Y3MgC in Pm-3m / DFT (r2SCAN) / E_f: -0.30 eV atom⁻¹